Simulation summary

DFT-r2SCAN gives InRhTeO6 (P-31c) an average atomic basin volume of indium from Bader analysis of 11.9 Å^3, an average atomic basin volume of rhodium from Bader analysis of 11.7 Å^3, an average atomic basin volume of tellurium from Bader analysis of 8.6 Å^3 and an average atomic basin volume of oxygen from Bader analysis of 12.2 Å^3.

DFT-r2SCAN gives Hf2MoSn (P4/mmm) an average atomic basin volume of hafnium from Bader analysis of 15.8 Å^3, an average atomic basin volume of molybdenum from Bader analysis of 22.1 Å^3 and an average atomic basin volume of tin from Bader analysis of 25.4 Å^3.

r2SCAN+rVV10 gives Li2HgSI2 (Cmc2_1) an average atomic basin volume of lithium from Bader analysis of 4.0 Å^3, an average atomic basin volume of mercury from Bader analysis of 26.1 Å^3, an average atomic basin volume of sulfur from Bader analysis of 32.2 Å^3 and an average atomic basin volume of iodine from Bader analysis of 54.5 Å^3.

DFT-r2SCAN gives Tl2HfTe3O12 (R-3m) an average atomic basin volume of thallium from Bader analysis of 32.3 Å^3, an average atomic basin volume of hafnium from Bader analysis of 9.8 Å^3, an average atomic basin volume of tellurium from Bader analysis of 8.3 Å^3 and an average atomic basin volume of oxygen from Bader analysis of 14.3 Å^3.

r2SCAN+U gives Na2U2O5F2 (I4/mmm) an average atomic basin volume of sodium from Bader analysis of 9.2 Å^3, an average atomic basin volume of uranium from Bader analysis of 16.0 Å^3, an average atomic basin volume of oxygen from Bader analysis of 17.7 Å^3 and an average atomic basin volume of fluorine from Bader analysis of 18.8 Å^3.

DFT-r2SCAN predicts that Pb8Y6OF32 (R-3) has an average atomic basin volume of lead from Bader analysis of 20.6 Å^3, an average atomic basin volume of yttrium from Bader analysis of 11.6 Å^3, an average atomic basin volume of oxygen from Bader analysis of 13.1 Å^3 and an average atomic basin volume of fluorine from Bader analysis of 13.7 Å^3.

DFT-r2SCAN predicts that Sc4Ag3Ga (P4/mmm) has an average atomic basin volume of scandium from Bader analysis of 12.1 Å^3, an average atomic basin volume of silver from Bader analysis of 27.4 Å^3 and an average atomic basin volume of gallium from Bader analysis of 26.2 Å^3.

DFT-r2SCAN gives Sr2CuZn2P3 (P6_3/mmc) an average atomic basin volume of strontium from Bader analysis of 18.3 Å^3, an average atomic basin volume of copper from Bader analysis of 16.6 Å^3, an average atomic basin volume of zinc from Bader analysis of 14.5 Å^3 and an average atomic basin volume of phosphorus from Bader analysis of 27.4 Å^3.

DFT-r2SCAN predicts that Au4In2Ga (Cmcm) has an average atomic basin volume of gold from Bader analysis of 23.9 Å^3, an average atomic basin volume of indium from Bader analysis of 19.8 Å^3 and an average atomic basin volume of gallium from Bader analysis of 20.0 Å^3.

DFT-r2SCAN predicts that Y6Pd2O (P21/c) has an average atomic basin volume of yttrium from Bader analysis of 21.3 Å^3, an average atomic basin volume of palladium from Bader analysis of 37.9 Å^3 and an average atomic basin volume of oxygen from Bader analysis of 14.4 Å^3.

DFT-r2SCAN gives HfAgZn (P-6m2) an average atomic basin volume of hafnium from Bader analysis of 15.8 Å^3, an average atomic basin volume of silver from Bader analysis of 20.0 Å^3 and an average atomic basin volume of zinc from Bader analysis of 16.4 Å^3.

DFT-r2SCAN predicts that Cu3In2GaSe6 (C2) has an average atomic basin volume of copper from Bader analysis of 15.5 Å^3, an average atomic basin volume of indium from Bader analysis of 21.0 Å^3, an average atomic basin volume of gallium from Bader analysis of 15.2 Å^3 and an average atomic basin volume of selenium from Bader analysis of 30.0 Å^3.